First-principles data

At the rev-vdW-DF2 level, C$_{2}$H$_{4}$* → CH$_{2}$CH* + H* on Ni(111) (remark: this method missed its lab check) shows an activation barrier from the adsorbed reactant of 0.60 eV and an energy of the transition state relative to the gas-phase reactant of -0.50 eV.